DFT results

rigid-ion Morse (force field) gives rock salt NiO(001) (slab thickness = 8.4 Å) (remark: not the ground state) a surface energy γ of 1.1 J/m². GGA-PBE predicts that NbWSi4 [C2/m] has an atomic volume of 14 A^3/atom. GGA-PBE gives the (100) surface of Pb4SnS5 [I4/mmm] (8.5 Å film) a surface energy γ of 0.2 J/m². GGA-PBEsol predicts that a neutral Th-on-Pt antisite defect (4-fold site) in ThPt2Si2 [P4/nmm] (30-atom supercell, referenced to the pure elements) has an E_f of 4.1 eV. PET-OMat-S (machine-learned potential) predicts that Li6VBr7Cl [I4mm] has a formation energy per atom of -1.6 eV per atom. LDA gives TaNbN(100) [P4/nmm] (slab thickness = 7.8 Å) (remark: doubtful: it includes the strain energy of another functional's geometry) a surface energy γ of 3.0 J/m². GGA-PBEsol predicts that an atomically thin sheet of ordered Sn0.5Ge0.5Se [P2_1/m] (1-layer-thick film) has an ionization potential (IP) of 4.9 eV. GGA-PBE gives AgAu [P4/mmm] a transverse elastic wave velocity in the polycrystal of 1.391 km s⁻¹, a Debye temperature from elastic constants of 179.3 K and a highest Γ-point phonon frequency of the simulation cell of 161.0 cm⁻¹.